DFT results

crystal	symmetry	system	method	remark	result
trigonal Zn3MgS4	No. 156	biaxially strained by +1.5% in the (0001) plane, cell otherwise fixed	DFT-PBE	-	energy relative to the unstrained cell 4.064 meV/atom; mean in-plane stress, positive in tension 2.005 GPa
monoclinic Zn3CdO4	No. 8	(100) in-plane biaxial strain of -2%	DFT-PBEsol	-	energy relative to the unstrained cell 5.803 meV/atom; mean in-plane stress, positive in tension -3.487 GPa
monoclinic ZrO2	No. 14	ε = +1.5% along [010], all other strain components zero	DFT-PBEsol	-	energy relative to the unstrained cell 3.156 meV/atom; uniaxial stress, positive in tension 5.722 GPa
LiBGeO4	I-4	-2.4% biaxial strain in the (001) plane	r²SCAN+D3(BJ)	-	energy relative to the unstrained cell 4.921 meV/atom; mean in-plane stress, positive in tension -3.338 GPa
orthorhombic Sn3Ag12Sb	No. 25	+0.8% strain applied along the [001] axis	PET-OMat-S (machine-learned potential)	-	energy relative to the unstrained cell 0.205 meV/atom; uniaxial stress, positive in tension 0.384 GPa
LuScSi2O7	C2	-0.75% uniaxial strain along [100]	SevenNet-l3i5 (machine-learned potential)	-	energy relative to the unstrained cell 0.485 meV/atom; uniaxial stress, positive in tension -1.665 GPa
rhombohedral Nb2Sc2CN3	No. 166	(0001) in-plane biaxial strain of -2%	PET-MAD-S 1.6 (machine-learned potential)	-	energy relative to the unstrained cell 13.14 meV/atom; mean in-plane stress, positive in tension -9.258 GPa
monoclinic NbTa3O10	No. 6	(100) in-plane biaxial strain of +3%	PET-OMAD-S (machine-learned potential)	-	energy relative to the unstrained cell 32.74 meV/atom; mean in-plane stress, positive in tension 12.27 GPa
SnSe2	-	two-dimensional crystal, strained -1.2% along both in-plane axes	SevenNet-l3i5 (machine-learned potential)	-	energy relative to the unstrained cell 2.312 meV/atom; mean in-plane stress, positive in tension -0.753 N/m
rhombohedral Cu4Ni	No. 166	+1.2% strain applied along the [0001] axis	MEAM (force field)	-	energy relative to the unstrained cell 1.172 meV/atom; uniaxial stress, positive in tension 2.693 GPa
rhombohedral AuRbC2N2	No. 148	(0001) in-plane biaxial strain of +1.6%	PET-OMat-S (machine-learned potential)	-	energy relative to the unstrained cell 0.321 meV/atom; mean in-plane stress, positive in tension 0.123 GPa
MgZn3O4	P3m1	-3.6% biaxial strain in the (0001) plane, other dimensions held	PET-OMat-S+D3(BJ) (machine-learned potential)	-	energy relative to the unstrained cell 32.14 meV/atom; mean in-plane stress, positive in tension -12.65 GPa
zinc blende InP	-	(110) in-plane biaxial strain of +1.2%	DFT-PBE	-	energy relative to the unstrained cell 2.486 meV/atom; mean in-plane stress, positive in tension 1.435 GPa
rock salt AgCl	No. 225	-0.75% strain applied along the [110] axis	DFT-PBEsol	-	energy relative to the unstrained cell 0.062 meV/atom; uniaxial stress, positive in tension -0.121 GPa
monoclinic Ni3CoGeSi3	No. 6	(001) in-plane biaxial strain of -1%	DFT-PBEsol	-	energy relative to the unstrained cell 2.395 meV/atom; mean in-plane stress, positive in tension -3.176 GPa
cubic AsTe	No. 225	+1.6% strain applied along the [111] axis	CHGNet 0.3.0 (machine-learned potential)	-	energy relative to the unstrained cell 0.447 meV/atom; uniaxial stress, positive in tension 0.366 GPa
tetragonal perovskite TiBaO3	-	biaxially strained by +2% in the (001) plane, cell otherwise fixed	DFT-PBEsol	-	energy relative to the unstrained cell 11.65 meV/atom; mean in-plane stress, positive in tension 7.390 GPa
orthorhombic SnHf2GeO8	No. 71	-2.4% strain applied along the [100] axis	SevenNet-l3i5+D3(BJ) (machine-learned potential)	-	energy relative to the unstrained cell 7.222 meV/atom; uniaxial stress, positive in tension -8.249 GPa
hexagonal SiGe	No. 187	biaxially strained by -1.5% in the (10-10) plane, cell otherwise fixed	MACE-MPA-0 (machine-learned potential)	-	energy relative to the unstrained cell 6.417 meV/atom; mean in-plane stress, positive in tension -3.262 GPa
Sr2MgB2O6	C2/m	+1.5% biaxial strain in the (010) plane	MACE-MPA-0 (machine-learned potential)	-	energy relative to the unstrained cell 3.158 meV/atom; mean in-plane stress, positive in tension 2.712 GPa
Al3P2As	Imm2	+2% uniaxial strain along [001], other dimensions held	DFT-PBEsol	-	energy relative to the unstrained cell 3.082 meV/atom; uniaxial stress, positive in tension 2.378 GPa
triclinic SnGeSi2O8	No. 1	biaxially strained by +2.4% in the (001) plane, cell otherwise fixed	PET-OMAD-S (machine-learned potential)	-	energy relative to the unstrained cell 1.789 meV/atom; mean in-plane stress, positive in tension 0.758 GPa
hexagonal BiAgSr	No. 194	sheared by +2.25% between the [11-20] and [0001] axes	PET-MAD-S 1.6 (machine-learned potential)	-	energy relative to the unstrained cell 1.045 meV/atom; shear stress 0.481 GPa
zinc-blende InAs	F-43m	+1.5% uniaxial strain along [111]	PET-OMat-S (machine-learned potential)	-	energy relative to the unstrained cell 1.693 meV/atom; uniaxial stress, positive in tension 1.242 GPa
monoclinic GeSi5N8	No. 6	biaxially strained by +3% in the (010) plane, cell otherwise fixed	GFN1-xTB (tight binding)	-	energy relative to the unstrained cell 26.89 meV/atom; mean in-plane stress, positive in tension 11.68 GPa
stishovite (SiO2)	-	+2.4% strain applied along the [110] axis	DFT-PBE	-	energy relative to the unstrained cell 6.471 meV/atom; uniaxial stress, positive in tension 10.84 GPa
antifluorite PbMg2	-	+2% strain applied along the [110] axis	EAM (force field)	-	energy relative to the unstrained cell -0.160 meV/atom; uniaxial stress, positive in tension -0.048 GPa
rhombohedral Ag7CuO4	No. 166	(10-10) in-plane biaxial strain of +2%	CHGNet 0.3.0 (machine-learned potential)	-	energy relative to the unstrained cell 0.960 meV/atom; mean in-plane stress, positive in tension 0.424 GPa
monoclinic Ga6PAs5	No. 8	(001) in-plane biaxial strain of -2.25%	GFN1-xTB (tight binding)	-	energy relative to the unstrained cell 9.284 meV/atom; mean in-plane stress, positive in tension -2.945 GPa
BaSrTi2O6	Fm-3m	+1.5% uniaxial strain along [111], other dimensions held	rigid-ion Morse (force field)	-	energy relative to the unstrained cell 2.866 meV/atom; uniaxial stress, positive in tension 4.852 GPa
tetragonal InSc2YN4	No. 119	(001) in-plane biaxial strain of +0.75%	DFT-r2SCAN	-	energy relative to the unstrained cell 1.572 meV/atom; mean in-plane stress, positive in tension 2.625 GPa
BaSrNb2O6	P4/mmm	-2.25% biaxial strain in the (001) plane, other dimensions held	DFT-PBEsol	doubtful	energy relative to the unstrained cell 21.11 meV/atom